Calculations on LuFe2O4 (Pm) with r2SCAN+U and HSE06 yield a wavenumber of the most intense infrared band of 242 cm-1, a band strength A of the most intense IR absorption of 1014 km/mol, a sum of IR intensities of 6631 km/mol and an ωLO,max of 725 cm-1. With r2SCAN+rVV10 and r2SCAN, we obtain for PtSe2 (R-3m) a wavenumber of the most intense infrared band of 222 cm-1, a band strength A of the most intense IR absorption of 136 km/mol, a sum of IR intensities of 136 km/mol and an ωLO,max of 231 cm-1. Calculations on orthorhombic GaInSr2S5 (Cmc21) with DFT (r2SCAN) yield a wavenumber of the most intense infrared band of 200 cm-1, a band strength A of the most intense IR absorption of 555 km/mol, a sum of IR intensities of 3304 km/mol and an ωLO,max of 401 cm-1. Calculations on Ga5P3Te2S (Pmm2) with DFT (r2SCAN) yield a wavenumber of the most intense infrared band of 342 cm-1, a band strength A of the most intense IR absorption of 734 km/mol, a sum of IR intensities of 3203 km/mol and an ωLO,max of 392 cm-1. Calculations on orthorhombic germanium monoxide (Pca21) with r2SCAN+rVV10 and r2SCAN yield a wavenumber of the most intense infrared band of 442 cm-1, a band strength A of the most intense IR absorption of 463 km/mol, a sum of IR intensities of 1620 km/mol and an ωLO,max of 657 cm-1. With r2SCAN+rVV10 and r2SCAN, we obtain for trigonal MgSb4Se7 (P-3m1) a wavenumber of the most intense infrared band of 64 cm-1, a band strength A of the most intense IR absorption of 3247 km/mol, a sum of IR intensities of 8495 km/mol and an ωLO,max of 280 cm-1. Calculations on tetragonal CoZnON (P4/nmm) with r2SCAN and HSE06 yield a wavenumber of the most intense infrared band of 446 cm-1, a band strength A of the most intense IR absorption of 1046 km/mol, a sum of IR intensities of 2987 km/mol and an ωLO,max of 732 cm-1. With r2SCAN+rVV10 and r2SCAN, we obtain for monoclinic ScYLa2Se6 (P21/c) a wavenumber of the most intense infrared band of 155 cm-1, a band strength A of the most intense IR absorption of 710 km/mol, a sum of IR intensities of 4313 km/mol and an ωLO,max of 277 cm-1.